Simulation summary

Ga$_{3}$Al$_{3}$As$_{4}$Sb$_{2}$ [Cm, no. 8] was studied in r2SCAN+D3(BJ) (remark: doubtful: it includes the strain energy of another functional's geometry), where its ΔH$_{mix}$ relative to Al$_{3}$As$_{2}$Sb (Imm2) and Ga$_{3}$As$_{2}$Sb (Imm2) equals 3.821 meV atom⁻¹.